| Compound | Space group | Case | Theory | Remark | Result |
|---|---|---|---|---|---|
| La2Ni2AsP | P-6m2, hexagonal | neutral Vac_Ni (next to 3 P), 24-atom cell | vdW-DF-cx | - | density of states within about 0.4 eV of the Fermi level 0.563 states/eV per atom |
| Ca2LaTaO6 | R-3, rhombohedral | neutral La_Ca, 30-atom cell | hybrid DFT (HSE06) | - | calculated widest gap near the Fermi level 4.118 eV; calculated gap between filled and empty levels 1.189 eV; net spin moment of the cell 1 μB; largest spin moment on one atom 0.412 μB |
| In2GaP2Sb | I-4m2, tetragonal | Zn_In, 1 in 10 | hybrid DFT (HSE06) | - | calculated widest gap near the Fermi level 0.624 eV; calculated gap between filled and empty levels 0.000 eV |
| Fe6Co | R-3m, rhombohedral | neutral Vac_Fe (next to 3 Co and 5 Fe), 28-atom cell | HSE03 | - | density of states within about 0.4 eV of the Fermi level 0.476 states/eV per atom; spin polarisation near the Fermi level -54.20 %; net spin moment of the cell 71.48 μB; largest spin moment on one atom 3.076 μB |
| Ti6MoFe | I4/mmm, tetragonal | Ta_Mo, 1 in 4 | r2SCAN+SOC | doubtful: it includes the strain energy of another functional's geometry | substitution energy 1.0 eV |
| Ti4GaC2Se | P-6m2, hexagonal | - | DFT (r2SCAN) | - | density of states within about 0.4 eV of the Fermi level 0.321 states/eV per atom |
| In4AlP3Sb2 | I-4m2, tetragonal | Ti_In (next to 4 P), 1 in 12 | DFT (r2SCAN) | - | net spin moment of the cell 1 μB; largest spin moment on one atom 0.800 μB |
| orthorhombic perovskite sodium iron trifluoride | - | - | DFT (r2SCAN) | - | net magnetic moment 0.8 μB/atom |
| CdHgS2 | Pmc21, orthorhombic | Sb_S (site 2 of 2), 1 in 16 | hybrid DFT (HSE06) | doubtful: it includes the strain energy of another functional's geometry | substitution energy 2.4 eV |
| MgY3Zn4 | R-3m, rhombohedral | In_Mg, 1 in 4 | hybrid DFT (HSE06) | - | density of states within about 0.4 eV of the Fermi level 0.464 states/eV per atom |
| HgZnS2 | - | (11-20) film, about 8 Å thick (on the ordered crystal's own axes), with Te for the outermost S | MS-B86bl | - | calculated band gap 1.7 eV |
| Mg2Cd3ZnSe6 | Cm | neutral Mg vacancy (site 1 of 2), 36-atom cell, from the pure elements | SCAN+rVV10 | doubtful: it includes the strain energy of another functional's geometry | formation energy 5.4 eV |